Calculated properties

GGA-PBEsol gives Cs1 F6 H1 Hf1 in P1, #1 a m_e* of 0.60 m₀. GGA-PBEsol gives Tl3SbSe3 in R3m a m_e* of 0.27 m₀. LDA predicts that Ag1 F1 Se1 Sn1 in P4/nmm, #129 (remark: doubtful) has a m_e* of 0.62 m₀. GGA-PBEsol gives ordered Cd0.75Mg0.25Se0.25Te0.75 in R3m, #160 a m_e* of 0.07 m₀. r2SCAN-L gives Bi1 F6 N1 O2 in Cmmm, #65 a m_e* of 1.11 m₀. r²SCAN predicts that Mg3BAsO3 in P63/mmc has a m_e* of 0.15 m₀. r2SCAN+rVV10 predicts that Br2 Hg1 I2 Pb1 in C2/m, #12 (remark: doubtful) has a m_e* of 0.29 m₀. GGA-PBEsol predicts that barium titanium niobium oxide (BaTiNb2O8) in C2/m, #12 has a m_e* of 1.28 m₀. HLE17 predicts that CuAuIn2S4 in I-4 has a m_e* of 0.11 m₀. GGA-PBEsol gives Pb7 S2 Se1 Te4 in R3m, #160 (remark: doubtful) a m_e* of 0.12 m₀. r²SCAN predicts that ordered Mg0.5Cd0.25Zn0.25S in R3m, #160 has a m_e* of 0.22 m₀. r2SCAN+D4 gives KLi2SbS4 in I-42m a m_e* of 0.71 m₀. GGA-PBEsol predicts that Sr5CaGa4As8 in C2 has a m_e* of 0.30 m₀. HLE17 predicts that SrHgF4 in P4/nmm (2 + 2 superlattice) has a m_e* of 0.77 m₀. HISS+SOC gives Li2LaBiTe4 in P2/m (remark: doubtful) a m_e* of 0.39 m₀. TM gives S2 Sb2 Te1 in C2/m, #12 (remark: doubtful) a m_e* of 0.17 m₀.